crystal	space group	measured	theory	remark	ΔH_f [eV per atom]
Li4Ge4As3P	R3m	-	HSE06 hybrid DFT	-	-0.33
ScRu3C	Pm-3m	-	HSE06 hybrid DFT	-	-0.46
Y2VPO8	I-4m2	-	r²SCAN+D3(BJ)-ATM	doubtful: it includes the strain energy of another functional's geometry	-3.32
ordered Rb0.5K1.5NaAs	P3m1	-	DFT-LDA	-	-0.42
ZrHfSe2Te2	P2/m	-	vdW-DF3-opt2	-	-1.13
Hf4InAl	P-6m2	-	MACE-MPA-0 (machine-learned potential)	-	-0.17
ordered HgTeSe0.5S1.5	Cm	-	rVV10	-	-0.10
Mg2AuIn	P4/mmm	-	HSE06 hybrid DFT	doubtful: it includes the strain energy of another functional's geometry	-0.31
SrN6	Fddd	formation enthalpy = 8.8 kJ/mol (298 K)	DFT-LDA	doubtful: it includes the strain energy of another functional's geometry	-0.46
NaAgCaPbCl6	R3	-	r²SCAN+rVV10	-	-1.81
SrMo2O4	I41/amd	-	rSCAN	doubtful: it includes the strain energy of another functional's geometry	-2.17
Se2Cl	C2/m	-	HSE06+D3(BJ)	-	-0.11
Ag2Pd2AuSn	P1	-	MS-B86bl	-	-0.24
HfSc5Ru4Ga2	I4/mmm	-	DFT (PBEsol)	-	-0.67
BeAg2SnTe4	I-4	-	DFT (PBEsol)	-	-0.15
Mn3Ir	Pm-3m	-	rMS-RPBEl	doubtful	-0.01
La2CuPtAu2Ge4	C222	-	PET-OMat-S (machine-learned potential)	-	-0.67
AgNCO	P2_1/m	formation enthalpy = -22.8 kcal/mol (cyanate, 298 K)	rVV10	-	-0.33
NaBrCl2	P6_3/mmc	-	DFT (PBEsol)	-	-1.02
SrMgAu2Si2	P-3m1	-	r2SCAN meta-GGA	-	-0.52
AlZr2Au3	P4/mmm	-	r2SCAN meta-GGA	-	-0.52
PdAuIn2	P4/mmm	-	PET-OMat-S (machine-learned potential)	-	-0.30
ordered Sr0.5Ca1.5Li	P4mm	-	r2SCAN meta-GGA	-	0.01
Be2GePbP4	I-4	-	MACE-MPA-0 (machine-learned potential)	-	-0.11